Computed values

clean Mo(110) single-crystal surface, ordered monolayer of the phosphonic acid C8H19O3P (R-PO(OH)2 → RPO3H* + ½ H2, R = octyl), Γ = 4.77 molecules nm⁻², 1/cell
functional: rev-vdW-DF2
remark: this kind of calculation missed its lab check; such changes were mostly too negative
change in work function on coating: -2.76 eV

amorphous phase of In-Ga-Zn-O with 2:1:3 cation stoichiometry, In atom (bonded to 5 O; to 6 O without the defect; 3.76 Å from the defect) at an O vacancy (charge 0; the missing O was bonded to 1 In, 1 Ga and 2 Zn; nearest metals Zn at 1.7 Å, In at 1.7 Å, Ga at 2.0 Å, Zn at 2.4 Å and Zn at 3.5 Å)
functional: HSE06 on r2SCAN geometries
remark: such values missed their lab check, which had only other elements; a learned potential made the glass; it may ionize in a larger cell; includes a lasting rearrangement of the glass
quadrupole coupling C_Q of ¹¹⁵In: 154 MHz

cubic BAs (space group F-43m), Sn on As's site, with the pure elements as reservoirs
functional: HSE06
remark: not checked against measurements
formation energy with Fermi level in mid gap: 2.03 eV
most stable charge with Fermi level in mid gap: -1 e
formation energy with Fermi level at valence band top (charge 0): 2.62 eV
formation energy with Fermi level at valence band top (charge -1): 2.95 eV

Si(001)-2x1 with a chemisorbed H layer, band of the bend of SiH bonded to two Si (the higher in wavenumber of 2 such; one mode per cell) at the reacting site after the step H* + H* → H2(g) (with both atoms from the first of two neighbouring top atoms that aren't dimerised (SiH-H and SiH-H); each site atom also has an outer H), slab model with a cell area of 2.4 nm²
functional: rev-vdW-DF2
remark: not checked against measurements; the product may have lower forms
infrared intensity (per cell, field normal to the surface): 0.0 km/mol